First-principles data

When C2H12Ga2N2 in P21/c (at 4 GPa) is calculated with r²SCAN+D3(BJ) (remark: without LO-TO splitting), the ω_max(Γ) is 3415 cm-1.
We ran Stillinger-Weber (force field) on trigonal Hg₆STe₅ in #156 (remark: without LO-TO splitting) and found that its ω_max(Γ) is 310 cm-1.